Calculated properties

With DFT (PBEsol), we obtain for NbRb$_{3}$S$_{2}$Te$_{2}$ (space group Fmm2, #42) a V/N of 37.4 Å^3/atom.

Calculations on Ga$_{5}$Ru$_{2}$Ca (space group C2/m, #12) with PET-MAD-S 1.6 (machine-learned potential) yield a V/N of 17.3 Å^3/atom.

Calculations on GdYCuO4 (space group Cmcm) with MACE-MPA-0 (machine-learned potential) yield a V/N of 12.9 Å^3/atom.

With r2SCAN meta-GGA, we obtain for SnAu$_{3}$Rb (space group R3m, #160) a V/N of 28.3 Å^3/atom.

Calculations on ScIn2AlN4 (space group R3m) with DFT (PBEsol) yield a V/N of 11.1 Å^3/atom.

Calculations on Pd$_{4}$Ni$_{2}$TiSc (space group P$\bar{4}$m2, #115) with MACE-MPA-0 (machine-learned potential) yield a V/N of 14.6 Å^3/atom.

Calculations on CuSr$_{2}$O$_{2}$F$_{2}$ (space group Fmmm, #69) with SevenNet-l3i5 (machine-learned potential) yield a V/N of 14.8 Å^3/atom.

With r²SCAN+SOC, we obtain for La3As2S (space group Immm) a V/N of 28.4 Å^3/atom.

Calculations on CdMgTeSe (space group Cc, #9) with r²SCAN+D3(BJ)+SOC yield a V/N of 30.3 Å^3/atom.

Calculations on SrSbS2I (space group P21/m) with PET-OMat-S (machine-learned potential) yield a V/N of 35.3 Å^3/atom.

Calculations on Ru$_{3}$Sr$_{2}$O$_{8}$ (space group C2/m, #12) with DFT (PBEsol) (remark: doubtful) yield a V/N of 13.5 Å^3/atom.

With r²SCAN+rVV10, we obtain for CrAgTe$_{2}$ (space group R$\bar{3}$m, #166) a V/N of 28.2 Å^3/atom.

Calculations on WMnFeAl (space group F-43m) with DFT (PBEsol) yield a V/N of 12.2 Å^3/atom.

Calculations on Sc$_{5}$Sb$_{3}$PSe (space group Cm, #8) with r2SCAN meta-GGA yield a V/N of 23.2 Å^3/atom.

With HSE06 hybrid DFT, we obtain for AgCdGaTeSe2 (space group Cc) a V/N of 28.2 Å^3/atom.

With r2SCAN meta-GGA, we obtain for Mo$_{2}$Ti$_{2}$CN (space group Imm2, #44) a V/N of 12.6 Å^3/atom.

With DFT (PBEsol), we obtain for AgCu$_{2}$Y$_{3}$ (space group P4/mmm, #123) a V/N of 21.0 Å^3/atom.

Calculations on BiPd$_{12}$Y$_{2}$Sb (space group I4/mmm, #139) with PET-OMAD-S (machine-learned potential) yield a V/N of 16.5 Å^3/atom.

Calculations on Zn$_{3}$Ti$_{9}$CN$_{2}$ (space group P$\bar{3}$m1, #164) with r²SCAN+D3(BJ) yield a V/N of 13.6 Å^3/atom.

Calculations on OsTaSb (space group F$\bar{4}$3m, #216) with r2SCAN meta-GGA yield a V/N of 19.8 Å^3/atom.

Calculations on Cu$_{2}$W$_{5}$Ti (space group P$\bar{4}$m2, #115) with SevenNet-0 (machine-learned potential) yield a V/N of 15.0 Å^3/atom.

Calculations on Al2GeO5 (space group Pnnm) with r2SCAN meta-GGA yield a V/N of 11.3 Å^3/atom.

With DFT (PBEsol), we obtain for CrTi$_{3}$HfN$_{4}$ (space group Cm, #8) a V/N of 10.4 Å^3/atom.

Calculations on CoPSe (space group P21/c) with r2SCAN meta-GGA yield a V/N of 14.9 Å^3/atom.